the aqueous cleavage of the Al-O bond of [Al(OH)3-OSi(OH)3]⁻ (a cluster model of a silicate of Al) by OH⁻, 3 further explicit waters, etchant at 1 mol/L, hydrolysis by B3LYP-D4/C-PCM (remark: this method missed its lab check; continuum solvation is poor at so high a charge; the metal has fewer neighbors than in many solids, so may react far more easily than its film; the metal may hold too few waters; ωB97M-V's barriers on metals are below measured ones; forms with a further bridge, which can be much lower, were left out) => Gibbs free energy at 25 °C of the upper point relative to the lower point (points taken from the ωB97M-V barrier) 51.6 kJ/mol
reaction Ru(acac)3(g) + 24 H2O(g) → Ru(s) + 15 CO2(g) + 69/2 H2(g), acac: acetylacetonate by ωB97M(2) with measured sublimation enthalpies (remark: the same calculation in ωB97M-V missed its lab check) => enthalpy of reaction at 298 K 10.04 eV